Calculations on K2Pd2CoS4 (space group Fmmm) (non-spin-polarized) with r²SCAN yield a calculated band gap of 0.0 eV. Calculations on CaFeAs2O6 (space group R3) with HSE yield a calculated band gap of 1.4 eV.